Sr6TiO8 (space group Fm-3m)
functional: HSE
calculated band gap: 4.75 eV

Lu2Te3 (lutetium(III) telluride) (space group #70)
functional: r2SCAN+rVV10
VB1–VB2 splitting: 0.00 eV

La2YbPdPt2Sn3 (space group Amm2)
functional: r²SCAN
Bader volume averaged over La sites: 21.2 Å3
Bader volume averaged over Yb sites: 16.4 Å3
Bader volume averaged over Pd sites: 21.5 Å3
Bader volume averaged over Pt sites: 27.7 Å3
Bader volume averaged over Sn sites: 24.3 Å3

CaTiF5 (space group #15)
functional: r2SCAN+U
Pugh ratio (K/G): 2.51
longitudinal sound velocity vL: 6.39 km s⁻¹
vt: 3.26 km s⁻¹
vm: 3.65 km s⁻¹
ΘD: 441 K
theoretical minimum κL: 1.2 W/(m K)